formula  space group  case  theory  distance from B to its farthest first-shell neighbor [Å]  change in cell volume [%]
AlB₂N₃  Imm2, #44  external pressure of 8 GPa  r2SCAN  1.623  -2.454